| formula | system | method | remark | O-Zn bond distance [Å] | O-Ga bond distance [Å] | bond length from surface O to adsorbate O [Å] |
|---|---|---|---|---|---|---|
| amorphous InGaZnO$_{4}$ with 6.9 OH groups/nm² | surface O atom (bonded to Zn and Ga, and to O of the adsorbate; 0.6 Å below the adsorbate-free surface's top heavy atom) beside intact adsorbed O3, coverage 0.86 per nm² | r²SCAN+rVV10 | one small patch, and a learned potential made the glass; the surface is metastable, as it has a lower form; a bond of the surface opens | 1.93 | 1.98 | 1.49 |